{"formula": "B2 AuMg", "sg": "Pm-3m", "case": "(110) surface, 9.2 Å film", "xc": "DFT (LDA)", "remark": "doubtful: it includes the strain energy of another functional's geometry", "surface energy [J m-2]": 1.05}
{"formula": "InGaP2 (11-20)", "sg": "P3m1", "case": "10.0 Å film", "xc": "DFT-r2SCAN", "surface energy [J m-2]": 0.64}